Computed values

Calculations on the reaction Hf(N(CH3)2)3(NH2)(Cp)* → Hf(N(CH3)2)3(Cp)* + NH2* on Hf/N-terminated HfN(100) with RPBE//rev-vdW-DF2 (remark: this method puts whole depositions too far uphill) yield a reaction energy E_rxn, non-interacting separate adsorbates of 0.50 eV.

With HSE06 on r²SCAN geometries, we obtain for an In atom (neighbours O at 2.04, 2.11 and 2.11 Å; nearest metal Zn at 2.97 Å; 1.75 Å from the defect) with the most spin in its sphere at an O vacancy holding one H (charge 0; as H on metal; the missing O was bonded to 2 In and 2 Zn; nearest metals In at 1.7 Å, In at 2.1 Å, Zn at 2.5 Å, Zn at 2.7 Å and Zn at 2.9 Å) in a-InGaZnO (In:Ga:Zn = 5:1:6) (remark: not checked against measurements; a learned potential made the glass; it may ionize in a larger cell; this method's Ga and In couplings were 30 to 70% too small in two measured radicals; the isotropic part lacks core polarization; this form is never the stable one in HSE06) a ¹¹⁵In isotropic hyperfine coupling constant of 4558 MHz, a smallest-magnitude principal value of the ¹¹⁵In hyperfine tensor of 4455 MHz, a ¹¹⁵In hyperfine interaction along the principal axis of second-strongest coupling of 4458 MHz and a largest-magnitude principal value of the ¹¹⁵In hyperfine tensor of 4763 MHz.

Calculations on V_OH defect (one H inside an O vacancy) in a-In-Ga-Zn-O with In:Ga:Zn = 3:2:1 with HSE06 (relaxed in HSE06) (remark: a learned potential made the glass; not checked against measurements; in r2SCAN it would probably ionise first at some sites) yield a SD over sites of the lowest one-hop barrier from H on a metal to a hydroxyl, charge state +1 of 0.31 eV.

With DFT-r2SCAN, we obtain for an isolated 0.74 nm thick (111) slab of cubic trimolybdenum silicide (Pm-3n) (11-layer slab, Si-terminated on both sides) (remark: this method missed its lab check on elements' work functions) a work function Φ of 4.34 eV.

With r²SCAN+rVV10, we obtain for the band of the C-C stretch of CH bonded to two C and Ir (mixed with the bend of CH bonded to two C and Ir; the higher in wavenumber of 2 such; one mode per cell) at the reacting site before the step C5H5* + H* → CpH (earlier: CpH dissociates at a bond to H) on bare Ir(111) (1.0 nm² cell) (remark: such values missed their lab check in r2SCAN+rVV10) a harmonic wavenumber of 1324 cm⁻¹.

Calculations on Sn on Y's site in cubic Y2O3 (Ia-3) (charge 0, spin 1/2, on the Y site with 6 O at a mean 2.28 Å, about S6 symmetry, nucleus: Y with 6 O at 2.25 to 2.33 Å, 3.51 Å from the atom with the most spin, mean of 6 alike) with DD-PBE0 on HSE06 geometries (remark: this charge is never the stable one; the isotropic part lacks core polarization) yield a ⁸⁹Y isotropic hyperfine coupling constant of -2.70 MHz and an Y-89 axial HFCC b (A∥ = a_iso + 2b) of -0.10 MHz.

With PBEsol on HSE06 geometries, we obtain for a vanadium atom occupying a Ga lattice site in monoclinic IGZO (P2/m) (Ga and Zn ordered in rows, charge 0, spin 1, about Cs symmetry, nucleus: V with 5 O at 1.89 to 2.14 Å, part of the defect and with the most spin) (remark: not checked against measurements) a vanadium-51 quadrupolar coupling C_Q of 7.31 MHz.

Calculations on an O atom (bonded to 1 Ga and 2 Zn; 3.94 Å from the defect) at interstitial H (charge -1; as a hydroxyl; nearest metals Ga at 2.3 Å, Zn at 2.6 Å, Zn at 2.7 Å, Ga at 2.7 Å and Ga at 3.4 Å) in amorphous Ga-Zn-O with Ga:Zn = 1:5 with LAK on r²SCAN geometries (remark: such values missed their lab check; a learned potential made the glass; metals trap two of the electrons, and in HSE06 such forms are almost never as stable as charge +1) yield a NQCC C_Q for ¹⁷O of 4.35 MHz.

Calculations on gaseous GeI3 (name: triiodogermyl radical) with G0W0@ωB97X-D3(BJ)//ωB97X-D3(BJ) (remark: not checked against measurements) yield a binding energy of occupied level 1 counted down from the HOMO, degenerate levels counted once of 8.5 eV, a binding energy of occupied level 2 counted down from the HOMO, degenerate levels counted once of 9.7 eV, a binding energy of occupied level 3 counted down from the HOMO, degenerate levels counted once of 9.9 eV, a binding energy of occupied level 4 counted down from the HOMO, degenerate levels counted once of 10.2 eV, a binding energy of occupied level 5 counted down from the HOMO, degenerate levels counted once of 10.5 eV and a binding energy of occupied level 6 counted down from the HOMO, degenerate levels counted once of 11.0 eV.

Calculations on a C atom (in CH3; bonded to 3 H, and to 3 W of the surface) of the adsorbed product of the step InMe3 → InMe2* + Me* on bare (110)-oriented tungsten surface (adsorbate coverage of 0.88 per nm²) with r²SCAN on r²SCAN+rVV10 geometries (remark: the product may have lower forms) yield a ground-state Bader charge of C of -0.66 e, a Q_Bader of C (final state, incl. core-hole charge) of -1.32 e and an adsorbate Bader electron gain in the core-hole state (overstates charge transfer) of 0.67.

With PBEsol ΔSCF on r²SCAN+rVV10 geometries, we obtain for an N atom (in NH2; bonded to 2 H, and to 2 Ni of the surface) of the adsorbed product of the step NH3 → NH2* + H* (NH3 dissociates at a bond to H) on bare (111)-oriented nickel surface (adsorbate coverage of 1.20 per nm²) (remark: not checked against measurements; the product may have lower forms) a N 1s BE shift from N with 3 bonded H neighbors in NH3 vapor (WF of the adsorbate-free surface added) of -2.33 eV.

With r²SCAN + T-matrix, we obtain for a Re atom occupying a Mg lattice site in periclase (magnesia) (net charge -1 e) (remark: not checked against measurements; the defect's scattering is probably a little low; a charged defect's resonance can depend on the cell's size) a lowest resonance frequency in phonon scattering from the phase shifts, including broad resonances of 4.3 THz.

Calculations on CuCl on η2-CuAl(001), Al/Cu termination, axes chosen so that b < c < a with rev-vdW-DF2 (remark: this method missed its lab check on binding energies) yield a harmonic ΔG_ads at 200 °C, 10 Pa of -2.32 eV, a harmonic ΔG_ads at 300 °C, 10 Pa of -2.08 eV and a harmonic ΔG_ads at 400 °C, 10 Pa of -1.84 eV.

With ωB97M-V/SMD//B3LYP-D4, we obtain for the second intermediate in the aqueous cleavage of the Si-O bond of Si(OSiH3)(OH)F-OSiH3 (a cluster model of SiO2) by two HF (3 further explicit waters, etchant at 1 mol/L, its parts already together, associative path; at this point: adduct) a Si(central)–O(leaving) Wiberg index of 0.41, a q_IAO(central Si) of 1.98 e and an IAO-derived partial atomic charge on the O being displaced of -0.85 e.

With DFT-HSE06, we obtain for a defect pair of a Mg atom occupying an Al lattice site and a Mg atom occupying an Al lattice site in α-aluminum oxide (charge +1, spin 3/2, about C1 symmetry, nucleus: O with 2 Al at 1.83 to 1.97 Å and 2 Mg at 1.99 to 2.28 Å, with the most spin, mean of 2 alike) (remark: the ground state is unsure) a p-orbital spin population in the atom's PAW sphere of 0.581 electrons.

Calculations on a top Ga atom (originally bonded to 3 N and 3 F) carrying 1 HCOO (the surface has 1 F fewer) on GaN(0001) with three F for every four top Ga atoms (cell area 1.40 nm²) with r²SCAN+rVV10 (remark: the polar slab has an unscreened field) yield a Bader partial charge on the gallium atom of 1.75 e, a total net charge on the ligands (Bader) of -0.62 e, an outward displacement of the Ga atom of -0.12 Å, a length of the shortest bond between Ga and a surface atom of 1.93 Å and a remaining surface coordination of the Ga atom, ligands excluded of 3.

Calculations on an F atom (bonded to S; one of 5 alike) of intact adsorbed SF6 on clean β-Si3N4(0001) surface (adsorbate coverage of 0.67 per nm²) with HSE06 ΔSCF on r²SCAN+rVV10 geometries (remark: its lab check passed, but had no case like this; the surface is metastable, as it has a lower form; at best metastable, as a reacted form is lower; less sure, as electrons probably drifted into a level that the hole pulls down) yield a F 1s core ionization energy (relative to the vacuum level of the surface with no adsorbate, calibrated using one experimental peak) of 694.56 eV.

With rev-vdW-DF2, we obtain for Al(CH3)2 adsorbed on Al-terminated θ-CuAl2(001) precovered with 6.8 I per nm² (1.46 nm² cell) an adsorbate net charge from Bader charge analysis of 0.74 e, a work-function difference between the surface with and without the adsorbate of -0.24 eV and a top harmonic vibrational frequency of the adsorbed species of 3019 cm⁻¹.

With DFT-r2SCAN, we obtain for a defect pair of a F atom occupying an O lattice site and a Zn vacancy in wurtzite zinc(II) oxide (P6_3mc) (spin magnetic moments of 2 and 1 μB in charge states +1 and 0, respectively) (remark: one charge would lose its carrier to a band; depends on the cell's size; such barriers missed their lab check, and real ones can be far lower) a nonradiative electron capture barrier in the Marcus approximation, charge state +1 before capture of 1.37 eV, a classical barrier for hole capture at charge state 0 (configuration-coordinate diagram) of 0.15 eV and a hole capture barrier from Marcus theory (initial charge state 0) of 0.15 eV.

With ωB97M-V/SMD//B3LYP-D4, we obtain for the reaction of the silicon oxynitride model cluster Si(NH2)3-OSiH3 with aqueous H2PO4⁻ to break the Si–O bond (3 added explicit waters, c(etchant) = 1 mol/L, along the associative path) (remark: this method missed its lab check) a ΔE(IM3, adduct) relative to separated reactants of -68.5 kJ mol⁻¹, an electronic energy of the fourth transition state relative to the separated reactants (Si-O forms) of -50.1 kJ/mol, a ΔE(INT4, adduct) vs. separated reactants of -171.6 kJ mol⁻¹, a TS5 (H transfer) ΔE_el vs. infinitely separated reactants of -83.7 kJ mol⁻¹, a relative electronic energy of adduct IM5 (separated reactants as zero) of -120.5 kJ mol⁻¹ and an electronic energy of the sixth transition state relative to the separated reactants (Si-O breaks and H transfer) of -56.2 kJ/mol.

Calculations on the elementary step MoBr4* → MoBr3* + Br* on CO-covered Mo(110) with 10.7 preadsorbed CO per nm² (A = 1.12 nm²) with harmonic transition-state theory on optB88-vdW//rev-vdW-DF2 (remark: the same calculation in rev-vdW-DF2 missed its lab check on clean surfaces' barriers; it may split as it lands; a ligand has nearly left the adsorbed molecule; may be too fast, as any rise to the separated fragments isn't counted) yield a log10 k_f(200 °C) in s⁻¹ of 8.2, a log10 k_f(300 °C) in s⁻¹ of 9.0 and a log10 k_f(400 °C) in s⁻¹ of 9.5.

Calculations on Co_Mo with adjacent adsorbed H in monolayer 2H-MoS2 without substrate with DFT-HSE06 (remark: the spin is unsure; may be a broken-symmetry spin state; such sites, shapes and spins missed their lab check) yield a net spin magnetic moment (q = 0) of 0.0 μ_B.

With harmonic transition-state theory on r²SCAN+rVV10//rev-vdW-DF2, we obtain for cyclo[C(CH3)(SiI)CHCHCHCH]* → (MeCp)* + SiI* on the Si-terminated HfSi(210) surface (axes b < c < a) (remark: the same calculation in rev-vdW-DF2 missed its lab check on barriers) a log10 k_f(200 °C) in s⁻¹ of 6.0, a log10 k_f(300 °C) in s⁻¹ of 7.2, a log10 k_f(400 °C) in s⁻¹ of 8.1 and a log10 of the backward rate constant in site⁻¹ s⁻¹ at 300 °C and unit coverages of 4.6.

With CCSD(T) with measured sublimation enthalpies and rev-vdW-DF2's formation energy of the solid, we obtain for the reaction WO2Cl2(g) + 5/2 Si2H6(g) → WSi2(s) + SiCl2(g) + 2 SiO(g) + 15/2 H2(g) a reaction enthalpy at 298 K of 0.99 eV.

Calculations on Si/Ti-terminated TiSi(210) with one Si atom 5.0 Å below the surface replaced by Ga (cell axes ordered b < c < a) with r²SCAN+rVV10 on rescaled rev-vdW-DF2 geometries (remark: the same calculation in rev-vdW-DF2 missed its lab check on pure metals) yield a substitution energy of Ga for Si (Ga referenced to gas-phase GaH3 minus 3/2 H2, Si to solid Si) of -0.99 eV.

With r²SCAN+rVV10, we obtain for neodymium-doped o-HfO2 (Pbcn), dopant content 6.25% of cation sites, compensating oxygen-vacancy content 1.56% of oxygen sites (epitaxially strained to the (001) plane of the polar phase at -2% biaxial strain, in its own lowest-energy orientation, single Hf30Nd2O63 SQS) a volume per cation of 36.14 Å3 and a mean in-plane stress (tensile positive) of -3.0 GPa.

With r²SCAN+rVV10//rev-vdW-DF2, we obtain for CH3 adsorbed on (110)-oriented, Al/Co-terminated CoAl after prior adsorption of 4.4 AlCl per nm² (A = 0.91 nm²) (remark: the same calculation in rev-vdW-DF2 missed its lab check on clean surfaces; the slab's lower magnetic state isn't used) a chemisorption or physisorption energy (negative if bound) of -2.30 eV and a ΔΔE_ads vs. clean surface (positive = weaker binding) of 0.01 eV.

With DFT-HSE06, we obtain for a Sc atom occupying a Ga lattice site in cubic gallium antimonide (most stable geometry for each charge state) (remark: not checked against measurements) a one third of the trace of the isotropic elastic dipole tensor, Tr(P)/3, in the 0 charge state (positive if the defect expands the lattice) of 5.1 eV.

Calculations on the aqueous cleavage of the Si-Si bond of Si(SiH3)2(OH)-SiH3 (a cluster model of silicon) by NH3 (3 further explicit waters, etchant at 1 mol/L, a second alternative to the lowest path found, associative path) with ωB97M-V/SMD//B3LYP-D4 (remark: this method missed its lab check; rough, as a constrained structure stands in for a saddle) yield an activation free energy at 25 °C (largest rise from the reactants or any earlier minimum) of 127.6 kJ mol⁻¹.

With r²SCAN+rVV10//rev-vdW-DF2, we obtain for the elementary step Si3H8* → SiH3SiHSiH3* + H* at the Si/Ti-terminated (0001) surface of Ti5Si3 (remark: not checked against measurements; run without spin, with rev-vdW-DF2's change with spin added; the program warned about an electronic state) a reaction energy E_rxn, non-interacting separate adsorbates of -1.80 eV.

Calculations on a Si dangling bond (backed by three O) with added H near the interface of SiO2 on Si(001) under 1.5% biaxial tension (3.6 Å into the amorphous SiO2 from interface 2) with HISS (remark: one site in one model; a lower structure may be missing; the same calculation in HSE06 missed its lab check) yield a ΔE_rxn for passivation (ref. molecular H2, E_F at Si midgap, neg. = exothermic) of -2.03 eV.

Calculations on Sc- and V-codoped o-ZrO2 (Pca2₁), Sc at 3.12% and V at 3.12% of the cation sublattice (fully relaxed, one Zr30ScVO64 SQS, uniform switching through the tetragonal P4_2/nmc structure) with r²SCAN+rVV10 yield an anion switching displacement relative to the cations (mean) of 0.529 Å and an effective anion charge averaged over the switching path of -1.95 e.